First-principles data

compound & symmetry & case & theory & computed energy separation between the highest filled and lowest empty states [eV] \\
\hline
ordered Ge$_{0.75}$Si$_{0.25}$ & No. 187 & neutral Ge vacancy (V$_{Ge}$) (site 3 of 3), simulation box of 32 atoms & GFN1-xTB (tight binding) & 0.000 \\